Calculated properties

orthorhombic silicon(IV) sulfide (space group Ibam), +3% strain applied along the [100] axis by HSE06+D3 → longest Si–neighbour distance in the first coordination sphere 2.126 Å
Zr₂Mo₃Ir (space group R3̄m), [112̄0], [11̄00] shear strain component = +1.5% by PET-MAD-S 1.6 (machine-learned potential) → lowest zone-center optical phonon frequency (negative if imaginary) 86.99 cm-1
cubic tungstia, [001], [110] shear strain component = +6.75% by HISS+SOC → lowest zone-center optical phonon frequency (negative if imaginary) -307.7 cm-1
TiNb₃Pd₈ (space group Immm) by PET-MAD-S 1.6 (machine-learned potential) → frequency of the highest optical mode at Γ in the computed cell 243.7 cm-1
Hf₂Mo₂C₃N (space group Pmmm) by MS-PBEl → mean atomic volume 11.3 Å^3/atom
FePdNi (space group I4mm) by MACE-MPA-0 (machine-learned potential) → B_0 169 GPa
CoFeB₂ (space group Amm2) by rMS-RPBEl (remark: doubtful) → ΔE_f -0.34 eV per atom
Li₂MgBrCl₃ (space group Amm2) by PET-OMat-S (machine-learned potential) → transverse wave speed c_T in a polycrystalline solid 2.237 km s⁻¹, Debye temperature derived from elastic moduli 268.4 K
Ga₂STe₂ (space group Imm2) by HSE06 → calculated band gap 2.41 eV
ZrTiPd (space group P4/nmm), biaxially strained by +1.6% in the (001) plane, cell otherwise fixed by EAM (force field) (remark: doubtful: it relaxed to a cell whose proportions differ from the given one's by over 8%) → E(ε) − E(0) 7.891 meV per atom, average in-plane normal stress (+ tensile, − compressive) 4.017 GPa
Mn₂NiPt₉ (space group P3̄m1), +1.6% biaxial strain parallel to (0001) by GGA-PBEsol → net spin moment 0.78 μB per atom
Hf2RuN3 (space group Immm), on the lattice of Hf2NbN3 by HSE03+SOC → DOS within ~0.2 eV of E_F 0.205 states/eV per atom
ordered Ta₁.₅Nb₀.₅W (space group P4/mmm) by GGA-PBEsol → ρλ along the c-axis 8.503 10⁻¹⁶ Ω m²
BaSr2AlO (space group P4/mmm) by SOGGA → B_0 41 GPa
CaAsO2Cl (space group P21/m) by r²SCAN → ΔE_f -2.18 eV per atom
MoAu₂ (space group Fd3̄m) by r²SCAN → mass density 15.54 g/cm³, average nearest-neighbor distance 2.798 Å, a-axis lattice constant 7.482 Å, average of the 6 shortest interatomic distances from the Au site 2.645 Å